With PBEsol, we obtain for Ag5H4F (R-3m, No. 166) a softest optical mode frequency at q = 0 (negative if unstable) of -400.0 cm^-1.

With BEEF-vdW, we obtain for CuAu-ordered CuInS2 (P-4m2) (+3% biaxial strain in the (100) plane, other dimensions held) a softest optical mode frequency at q = 0 (negative if unstable) of 63.25 cm^-1.

Calculations on Pt6SnPb5 (R32, No. 155) ((0001) biaxial strain, ε∥ = -2.25%, ε⊥ = 0) with PBEsol yield a softest optical mode frequency at q = 0 (negative if unstable) of 52.28 cm^-1.

Calculations on NiRu (P4/mmm, No. 123) with PET-OMat-S (machine-learned potential) yield a softest optical mode frequency at q = 0 (negative if unstable) of 180.5 cm^-1.